We ran RPBE on r²SCAN+rVV10 geometries on a short-circuited TiN(111)/Hf₀.₅Zr₀.₅O₂(001)/TiN(111) capacitor with a polar Pca2_1 film and N-terminated electrodes (single-domain ordered alloy with 8 cation layers, abrupt contacts to rock-salt TiN strained to the film's lattice, zero of polarization at cubic fluorite, polarized toward the top contact, where 1/2 O is added per outermost cation) (remark: the same calculation in HSE06 missed its lab check; an electrode reconstructed) and found that its Φn (P pointing away from the interface) is 2.02 eV, its electron Schottky barrier height with polarization pointing toward the interface is 2.42 eV, its p-type Schottky barrier with polarisation pointing away from the interface is 2.13 eV and its p-type Schottky barrier with polarisation pointing towards the interface is 1.73 eV. We ran RPBE on r²SCAN+rVV10 geometries on a shorted capacitor of polar (Pca21) Hf0.5Zr0.5O2 (001) between Si-ended CoSi2(001) electrodes (8 cation planes thick, ordered alloy, fluorite-type CoSi2 strained to fit the film, abrupt single-domain model, polarization counted from cubic fluorite, with 1/2 O removed and 1/2 F added for each outermost cation at its top interface, polarized toward the top interface) (remark: the same calculation in HSE06 missed its lab check; the electrode is strained by up to 5.1%) and found that its Φn (P pointing away from the interface) is 1.43 eV, its electron Schottky barrier height with polarization pointing toward the interface is 1.67 eV, its p-type Schottky barrier with polarisation pointing away from the interface is 2.71 eV and its p-type Schottky barrier with polarisation pointing towards the interface is 2.47 eV. When an MFM capacitor at V = 0 (film: Pca21 Hf₀.₅Zr₀.₅O₂ (001), both electrodes: W (110)) (film 8 cation planes thick, ordered alloying, bcc W at the film's in-plane lattice constant, sharp monodomain, cubic fluorite reference for P, Ta monolayer substituting the top electrode's film-side first plane, polarization pointing from the bottom interface toward the top) is calculated with PBEsol on r²SCAN+rVV10 geometries (remark: the same calculation in HSE06 missed its lab check), the Φn (P pointing away from the interface) is 1.25 eV, the electron Schottky barrier height with polarization pointing toward the interface is 1.20 eV, the p-type Schottky barrier with polarisation pointing away from the interface is 2.79 eV and the p-type Schottky barrier with polarisation pointing towards the interface is 2.84 eV. We ran PBEsol on r²SCAN+rVV10 geometries on a short-circuited VN(111)/Ga₀.₆₇Sc₀.₃₃N(0001)/VN(111) capacitor with a wurtzite film and N-terminated electrodes (thickness = 8 cation planes, lower-concentration cation in ordered zigzag chains, misfit strain applied to the rock-salt VN electrodes, abrupt interfaces and a single domain assumed) (remark: the same calculation in HSE06 missed its lab check; an electrode reconstructed) and found that its Φn (P pointing away from the interface) is 2.27 eV, its electron Schottky barrier height with polarization pointing toward the interface is 1.94 eV, its p-type Schottky barrier with polarisation pointing away from the interface is 0.74 eV and its p-type Schottky barrier with polarisation pointing towards the interface is 1.07 eV. When a wurtzite Al₀.₇₅Y₀.₂₅N(0001) capacitor with Zr-terminated ZrB₂(0001) electrodes under short-circuit boundary conditions (8 cation layers, cation-ordered alloy with the minority species in zigzag chains, AlB₂-structured ZrB₂ strained into lattice match with the film, sharp-interface monodomain model) is calculated with HSE06 band edges on the r²SCAN+rVV10 line-up (remark: this method missed its lab check; the electrode is strained by up to 5.6%; carriers spilled into the film in r2SCAN+rVV10, so barriers and fields reflect a pinned band edge, not the interface), the Φn (P pointing away from the interface) is -0.64 eV, the electron Schottky barrier height with polarization pointing toward the interface is 1.63 eV, the p-type Schottky barrier with polarisation pointing away from the interface is 4.66 eV and the p-type Schottky barrier with polarisation pointing towards the interface is 2.39 eV. When a shorted capacitor of wurtzite Al0.67Sc0.33N (0001) between Ti-ended TiN(111) electrodes (8 cation planes thick, ordered alloy with zigzag chains of the rarer cation, rock-salt TiN strained to fit the film, abrupt single-domain model, with 1/3 H added for each outermost cation at its top interface, polarized toward the top interface) is calculated with LDA on r²SCAN+rVV10 geometries (remark: the same calculation in HSE06 missed its lab check; the electrode is strained by up to 5.6%), the Φn (P pointing away from the interface) is 0.51 eV, the electron Schottky barrier height with polarization pointing toward the interface is 1.20 eV, the p-type Schottky barrier with polarisation pointing away from the interface is 2.32 eV and the p-type Schottky barrier with polarisation pointing towards the interface is 1.64 eV. When a (001)-oriented ferroelectric PbZr₀.₅Ti₀.₅O₃ film (P4mm) sandwiched between short-circuited iridium-terminated IrAl(001) electrodes (16 cation planes thick, ending in (Zr,Ti)O2 below and PbO above, ordered alloy, CsCl-type IrAl strained to fit the film, abrupt single-domain model, polarized away from the top interface) is calculated with r²SCAN+rVV10 (remark: the same calculation in HSE06 missed its lab check; the electrode is strained by up to 5.7%; carriers spilled into the film in r2SCAN+rVV10, so barriers and fields reflect a pinned band edge, not the interface), the Φn (P pointing away from the interface) is 1.28 eV, the electron Schottky barrier height with polarization pointing toward the interface is -0.21 eV, the p-type Schottky barrier with polarisation pointing away from the interface is 1.54 eV and the p-type Schottky barrier with polarisation pointing towards the interface is 3.03 eV. We ran RPBE on r²SCAN+rVV10 geometries on a shorted capacitor of polar (Pca21) Hf0.5Zr0.5O2 (001) between Mo(110) electrodes (8 cation planes thick, ordered alloy, bcc Mo strained to fit the film, single domain, polarization counted from cubic fluorite, with Ge in place of all the outermost cations at its top interface, polarized away from the top interface) (remark: the same calculation in HSE06 missed its lab check; an interface reacted; the film became distorted at an interface) and found that its Φn (P pointing away from the interface) is 2.45 eV, its electron Schottky barrier height with polarization pointing toward the interface is 1.30 eV, its p-type Schottky barrier with polarisation pointing away from the interface is 1.73 eV and its p-type Schottky barrier with polarisation pointing towards the interface is 2.88 eV. When a shorted capacitor of tetragonal (P4mm) BaTiO3 (001) between Cr(001) electrodes (17 cation planes thick, ending in BaO, bcc Cr strained to fit the film, started as one domain, polarity named as it started) is calculated with r²SCAN+rVV10 (remark: the same calculation in HSE06 missed its lab check; the film split into two opposed domains, so its polarization and field are only means; carriers spilled into the film in r2SCAN+rVV10, so barriers and fields reflect a pinned band edge, not the interface; rough, as the potential in the film isn't linear), the Φn (P pointing away from the interface) is -0.46 eV, the electron Schottky barrier height with polarization pointing toward the interface is -0.47 eV, the p-type Schottky barrier with polarisation pointing away from the interface is 2.61 eV and the p-type Schottky barrier with polarisation pointing towards the interface is 2.62 eV. When a shorted capacitor of wurtzite Al0.67Sc0.33N (0001) on Pt(111) and under Ti(0001) (8 cation planes thick, ordered alloy with zigzag chains of the rarer cation, fcc Pt and hcp Ti strained to fit the film, single domain, polarized away from the top interface) is calculated with HSE06 band edges on the r²SCAN+rVV10 line-up (remark: this method missed its lab check; an electrode reconstructed; an interface reacted), the Φn (P pointing away from the interface) is 1.43 eV, the electron Schottky barrier height with polarization pointing toward the interface is 2.62 eV, the p-type Schottky barrier with polarisation pointing away from the interface is 2.98 eV and the p-type Schottky barrier with polarisation pointing towards the interface is 1.79 eV. When a wurtzite Al₀.₆₇Sc₀.₃₃N(0001) film sandwiched between two W(110) electrodes under short-circuit boundary conditions (8 cation planes thick, ordered alloy with zigzag chains of the rarer cation, bcc W strained to fit the film, abrupt single-domain model, with 1/3 N removed for each outermost cation at its top interface, polarized away from the top interface) is calculated with TASK on r²SCAN+rVV10 geometries (remark: the same calculation in HSE06 missed its lab check), the Φn (P pointing away from the interface) is 1.26 eV, the electron Schottky barrier height with polarization pointing toward the interface is 1.85 eV, the p-type Schottky barrier with polarisation pointing away from the interface is 2.71 eV and the p-type Schottky barrier with polarisation pointing towards the interface is 2.12 eV. We ran r²SCAN+rVV10 on a short-circuited NiAl(001)/Zn₀.₆₇Mg₀.₃₃O(0001)/NiAl(001) capacitor with a wurtzite film and Ni-terminated electrodes (8 cation layers, cation-ordered alloy with the minority species in zigzag chains, CsCl-structured NiAl strained into lattice match with the film, sharp-interface monodomain model) (remark: the same calculation in HSE06 missed its lab check; a band edge is near the Fermi level in r2SCAN+rVV10, so carriers may spill into the film) and found that its Φn (P pointing away from the interface) is -0.01 eV, its electron Schottky barrier height with polarization pointing toward the interface is 0.44 eV, its p-type Schottky barrier with polarisation pointing away from the interface is 2.15 eV and its p-type Schottky barrier with polarisation pointing towards the interface is 1.70 eV. When a shorted capacitor of tetragonal (P4mm) BaTiO₃ (001) on SrO-ended SrRuO₃(001) and under Ag(001) (17 cation planes, TiO₂-terminated, cubic perovskite SrRuO₃ and fcc Ag electrodes strained to the film, abrupt single-domain model, P down, away from the top interface) is calculated with RPBE on r²SCAN+rVV10 geometries (remark: the same calculation in HSE06 missed its lab check; sensitive to spin; carriers spilled into the film in r2SCAN+rVV10, so barriers and fields reflect a pinned band edge, not the interface), the Φn (P pointing away from the interface) is -0.05 eV, the electron Schottky barrier height with polarization pointing toward the interface is 0.04 eV, the p-type Schottky barrier with polarisation pointing away from the interface is 1.96 eV and the p-type Schottky barrier with polarisation pointing towards the interface is 1.87 eV. We ran TASK on r²SCAN+rVV10 geometries on ferroelectric orthorhombic (Pca2_1) ZrO₂(111) sandwiched between short-circuited Ag(111) electrodes (6 cation layers, mismatch taken up by straining the fcc Ag, abrupt interfaces, no domain walls, P = 0 taken at cubic fluorite) (remark: the same calculation in HSE06 missed its lab check; the electrode is strained by up to 6.2%) and found that its Φn (P pointing away from the interface) is 1.89 eV, its electron Schottky barrier height with polarization pointing toward the interface is 1.34 eV, its p-type Schottky barrier with polarisation pointing away from the interface is 3.23 eV and its p-type Schottky barrier with polarisation pointing towards the interface is 3.77 eV. We ran HSE06 band edges on the r²SCAN+rVV10 line-up on a shorted capacitor of tetragonal (P4mm) PbTiO3 (001) between Au(001) electrodes (17 cation planes thick, ending in PbO, fcc Au strained to fit the film, abrupt single-domain model) (remark: this method missed its lab check; the electrode is strained by up to 5.7%) and found that its Φn (P pointing away from the interface) is 2.00 eV, its electron Schottky barrier height with polarization pointing toward the interface is 0.89 eV, its p-type Schottky barrier with polarisation pointing away from the interface is 0.87 eV and its p-type Schottky barrier with polarisation pointing towards the interface is 1.99 eV. When a short-circuited HfN(111)/Ga₀.₆₇Sc₀.₃₃N(0001)/HfN(111) capacitor with a wurtzite film and Hf-terminated electrodes (thickness: 8 cation planes, alloy ordering: zigzag chains of the minority cation, electrodes: B1 HfN strained to the film, domain state: single) is calculated with PBEsol on r²SCAN+rVV10 geometries (remark: the same calculation in HSE06 missed its lab check; an interface reacted; sensitive to the k-mesh), the Φn (P pointing away from the interface) is 1.15 eV, the electron Schottky barrier height with polarization pointing toward the interface is 0.89 eV, the p-type Schottky barrier with polarisation pointing away from the interface is 1.84 eV and the p-type Schottky barrier with polarisation pointing towards the interface is 2.10 eV. We ran PBEsol on r²SCAN+rVV10 geometries on a wurtzite-structured AlN(0001) thin film with ruthenium (0001) top and bottom electrodes shorted together (8 cation planes thick, hcp Ru strained to fit the film, abrupt single-domain model, with 1/3 H added for each outermost cation at its top interface, polarized toward the top interface) (remark: the same calculation in HSE06 missed its lab check) and found that its Φn (P pointing away from the interface) is 2.48 eV, its electron Schottky barrier height with polarization pointing toward the interface is 2.62 eV, its p-type Schottky barrier with polarisation pointing away from the interface is 1.74 eV and its p-type Schottky barrier with polarisation pointing towards the interface is 1.60 eV. When a shorted capacitor of tetragonal (P4mm) BaTiO3 (001) on SrO-ended SrRuO3(001) and under TiN(001) (17 cation planes thick, ending in TiO2, cubic perovskite SrRuO3 and rock-salt TiN strained to fit the film, abrupt single-domain model, polarized away from the top interface, reached by spontaneous reversal from the opposite polarity) is calculated with r²SCAN+rVV10 (remark: the same calculation in HSE06 missed its lab check; the top electrode is strained by up to 6.1%; sensitive to spin; carriers spilled into the film in r2SCAN+rVV10, so barriers and fields reflect a pinned band edge, not the interface), the Φn (P pointing away from the interface) is -0.02 eV, the electron Schottky barrier height with polarization pointing toward the interface is 0.08 eV, the p-type Schottky barrier with polarisation pointing away from the interface is 2.25 eV and the p-type Schottky barrier with polarisation pointing towards the interface is 2.15 eV. When a monoclinic P21/c ZrO₂ (001) film sandwiched between short-circuited Pt(110) electrodes (8 cation monolayers, lattice of the polar phase, twofold axis a pointing along the polar phase's long axis, fcc Pt pseudomorphically strained to the film, abrupt interfaces, one domain) is calculated with PBEsol on r²SCAN+rVV10 geometries (remark: the same calculation in HSE06 missed its lab check; the electrode is strained by up to 5.3%; an electrode reconstructed), the two-interface average electron barrier Φe is 1.48 eV and the ΦBp (mean of top and bottom interfaces) is 2.17 eV. When a shorted capacitor of wurtzite Al0.86B0.14N (0001) between MoSi2(110) electrodes (8 cation planes thick, ordered alloy with zigzag chains of the rarer cation, tetragonal MoSi2 strained to fit the film, abrupt single-domain model) is calculated with RPBE on r²SCAN+rVV10 geometries (remark: the same calculation in HSE06 missed its lab check; an electrode reconstructed), the Φn (P pointing away from the interface) is 2.51 eV, the electron Schottky barrier height with polarization pointing toward the interface is 2.18 eV, the p-type Schottky barrier with polarisation pointing away from the interface is 2.00 eV and the p-type Schottky barrier with polarisation pointing towards the interface is 2.33 eV. We ran TASK on r²SCAN+rVV10 geometries on ferroelectric orthorhombic (Pca2_1) Hf₀.₅Zr₀.₅O₂(111) sandwiched between short-circuited Ir(111) electrodes (6 cation planes thick, ordered alloy, fcc Ir strained to fit the film, abrupt single-domain model, polarization counted from cubic fluorite, with 1/2 O removed and 1/2 N added for each outermost cation at its top interface, polarized away from the top interface) (remark: the same calculation in HSE06 missed its lab check) and found that its Φn (P pointing away from the interface) is 2.38 eV, its electron Schottky barrier height with polarization pointing toward the interface is 2.72 eV, its p-type Schottky barrier with polarisation pointing away from the interface is 2.94 eV and its p-type Schottky barrier with polarisation pointing towards the interface is 2.60 eV. We ran spin-polarized r²SCAN+rVV10 on geometries relaxed without spin on a shorted capacitor of tetragonal (P4mm) PbTiO₃ (001) on SrO-ended SrRuO₃(001) and under Ir(001) (17 cation planes, TiO₂-terminated, cubic perovskite SrRuO₃ and fcc Ir electrodes strained to the film, abrupt single-domain model, P down, away from the top interface) (remark: the same calculation in HSE06 missed its lab check; carriers spilled into the film in r2SCAN+rVV10, so barriers and fields reflect a pinned band edge, not the interface) and found that its Φn (P pointing away from the interface) is 0.56 eV, its electron Schottky barrier height with polarization pointing toward the interface is -0.37 eV, its p-type Schottky barrier with polarisation pointing away from the interface is 1.45 eV and its p-type Schottky barrier with polarisation pointing towards the interface is 2.37 eV. We ran HSE06 band edges on the r²SCAN+rVV10 line-up on a short-circuited NiAl(001)/Ga₀.₆₇Sc₀.₃₃N(0001)/NiAl(001) capacitor with a wurtzite film and Al-terminated electrodes (8 cation layers, cation-ordered alloy with the minority species in zigzag chains, CsCl-structured NiAl strained into lattice match with the film, sharp-interface monodomain model) (remark: this method missed its lab check) and found that its Φn (P pointing away from the interface) is 1.19 eV, its electron Schottky barrier height with polarization pointing toward the interface is 2.24 eV, its p-type Schottky barrier with polarisation pointing away from the interface is 3.15 eV and its p-type Schottky barrier with polarisation pointing towards the interface is 2.09 eV. When a shorted capacitor of wurtzite Al0.86Sc0.14N (0001) between Rh(111) electrodes (8 cation planes thick, ordered alloy with zigzag chains of the rarer cation, fcc Rh strained to fit the film, abrupt single-domain model) is calculated with RPBE on r²SCAN+rVV10 geometries (remark: the same calculation in HSE06 missed its lab check), the Φn (P pointing away from the interface) is 2.01 eV, the electron Schottky barrier height with polarization pointing toward the interface is 2.10 eV, the p-type Schottky barrier with polarisation pointing away from the interface is 1.50 eV and the p-type Schottky barrier with polarisation pointing towards the interface is 1.40 eV.